crystal  symmetry  case  functional  remark  result  measured
tetragonal MnAlSi  P4/nmm  (001) facet, 11.4 Å thin film  GGA-PBEsol  -  vacuum work function 4.67 eV  -
orthorhombic In2Ga5As6Sb  Imm2  Ga_As (q = 0) defect (site 4 of 6), supercell size: 28 atoms  r²SCAN  -  mean outward displacement of first-shell atoms from the defect site -0.001 Å; displacement d_max of the most displaced host atom 0.029 Å  -
tetragonal AgCu2I4  P-42m  I_i (q = 0) defect, 28-atom supercell, referenced to the pure elements  HSE06  doubtful: it includes the strain energy of another functional's geometry  defect formation energy 0.71 eV  -
rhombohedral Ca3CoMnO6  R-3c  V_Co (q = 0) defect, 44-atom supercell, referenced to the pure elements  BEEF-vdW  doubtful: it includes the strain energy of another functional's geometry  defect formation energy 0.65 eV  -
monoclinic Ti6RhNi5  C2/m  (100) facet, 6.4 Å thin film  MACE-MPA-0 (machine-learned potential)  -  surface energy per unit area 1.89 J/m²  -
Ag7Al  I4/mmm  (100) surface, 10.1 Å film  HSEsol  -  vacuum work function 4.27 eV  -
monoclinic CaScAuTe3  P2_1/m  (110) facet, 10.9 Å thin film  HISS  -  calculated minimum vertical band gap 1.804 eV  -
rutile TiO2  P42/mnm  Br substituting for O, 3.12% Br  HISS  -  calculated largest eigenvalue gap in the neighborhood of the Fermi level 2.945 eV; calculated E_LUMO − E_HOMO 0.791 eV; cell spin magnetic moment 1 μB; maximum spin magnetic moment on a single atom 0.620 μB  undoped TiO2 (rutile, P42/mnm): band gap 3.0 eV
hexagonal CaNiSi2  P6_3/mmc  (11-20) facet, 3.8 Å thin film  HSE06  -  vacuum work function 3.86 eV  -
Cu2As2O7  C2/c  Cl substituting for O (site 1 of 4), 1 in 28  r²SCAN  not the ground state  cell length a 7.625 Å; unit-cell parameter b 8.232 Å; unit-cell edge length c 9.901 Å; mean distance between the dopant and its 2 nearest neighbours 2.318 Å; volume change per atom 4.707 %  -
In2Al3PSb4  Imm2  Sn substituting for Sb (site 2 of 4), 1 in 20  r²SCAN  doubtful  cell spin magnetic moment 0.250 μB; maximum spin magnetic moment on a single atom 0.033 μB  -
Y6Al2O  Fm-3m  (111) surface, 21.8 Å film  GGA-PBEsol  -  density of states within about 0.2 eV of the Fermi energy 0.953 states/eV per atom  -
orthorhombic ScTiIr  Pnma  -  PBEsol+DMFT  -  long-time d-shell moment in the paramagnet (maximum over sites) 0.134 μB; largest instantaneous d-shell magnetic moment 1.607 μB; quasi-particle mass in units of the bare band mass 1.076  -
IrIn6Se2S  P1  Br substituting for Se (5-fold site), 1 in 6  optB88-vdW  doubtful: it includes the strain energy of another functional's geometry  substitution energy -0.82 eV  -
orthorhombic BaNiGe  Cmce  -  MACE-MPA-0 (machine-learned potential)  -  B0 52 GPa  -
Rb2AcLaS4  P2/m  P substituting for S (next to 2 Ac, 1 La and 3 Rb), 1 in 16  PET-OMat-S (machine-learned potential)  -  substitution energy 3.12 eV  -